First-principles data

Calculations on vacancy-assisted nickel migration in TaSi2 (P6_222) (on Si's site, paired with a vacancy of Si) with PBEsol on r2SCAN geometries (remark: the same calculation in r2SCAN missed its lab check) yield an activation energy of diffusion at a fixed vacancy concentration of 1.23 eV. With r²SCAN, we obtain for vacancy-assisted tantalum migration in NiAl (Pm-3m) (on Ni's site, paired with a vacancy of Ni) (remark: this method missed its lab check; an upper bound) an activation energy of diffusion at a fixed vacancy concentration of 2.65 eV. Calculations on vacancy-assisted silicon migration in HfN (Fm-3m) (on Hf's site, paired with a vacancy of Hf) with optB86b-vdW on r2SCAN geometries (remark: the same calculation in r2SCAN missed its lab check) yield an activation energy of diffusion at a fixed vacancy concentration of 3.92 eV. With PBEsol on r2SCAN geometries, we obtain for vacancy-assisted ruthenium migration in TiN (Fm-3m) (on Ti's site, paired with a vacancy of Ti) (remark: the same calculation in r2SCAN missed its lab check) an activation energy of diffusion at a fixed vacancy concentration of 3.42 eV. With PBEsol on r2SCAN geometries, we obtain for vacancy-assisted platinum migration in WSi2 (I4/mmm) (on Si's site, paired with a vacancy of Si) (remark: the same calculation in r2SCAN missed its lab check; may not be converged with the cell's size) an activation energy of diffusion at a fixed vacancy concentration of 0.66 eV. With optB86b-vdW on r2SCAN geometries, we obtain for vacancy-assisted magnesium migration in TiAl3 (I4/mmm) (on Al's site, paired with a vacancy of Al) (remark: the same calculation in r2SCAN missed its lab check; an upper bound) an activation energy of diffusion at a fixed vacancy concentration of 0.72 eV. Calculations on vacancy-assisted molybdenum migration in RuTi (Pm-3m) (on Ru's site, paired with a vacancy of Ru) with PBEsol on r2SCAN geometries (remark: the same calculation in r2SCAN missed its lab check; an upper bound) yield an activation energy of diffusion at a fixed vacancy concentration of 4.27 eV. Calculations on vacancy-assisted silver migration in TaC (Fm-3m) (on C's site, paired with a vacancy of C) with r²SCAN (remark: this method missed its lab check) yield an activation energy of diffusion at a fixed vacancy concentration of 3.19 eV. With optB86b-vdW on r2SCAN geometries, we obtain for vacancy-assisted copper migration in ZrN (Fm-3m) (on N's site, paired with a vacancy of N) (remark: the same calculation in r2SCAN missed its lab check) an activation energy of diffusion at a fixed vacancy concentration of 3.00 eV. Calculations on vacancy-assisted ruthenium migration in WC (P-6m2) (on W's site, paired with a vacancy of W) with optB86b-vdW on r2SCAN geometries (remark: the same calculation in r2SCAN missed its lab check) yield an activation energy of diffusion at a fixed vacancy concentration of 3.79 eV. With PBEsol on r2SCAN geometries, we obtain for Si migration by the vacancy mechanism in TaN (P-6m2) (on Ta's site, paired with a vacancy of Ta) (remark: the same calculation in r2SCAN missed its lab check; a structure wasn't relaxed in its final electronic state) an activation energy of diffusion at a fixed vacancy concentration of 2.76 eV.